TASK gives an O vacancy with added H near the interface of amorphous La2O3 on amorphous SiO2 (1.6 Å into the amorphous SiO2 from interface 1) (remark: one site in one model; the passivant doesn't stay bonded at the defect; the defect moves or rebonds away from this site; an unsure charge correction; its depth differs with its charge; the same calculation in HSE06 missed its lab check) an ε(+3/+1) − E_VBM, a-La2O3 of 2.59 eV.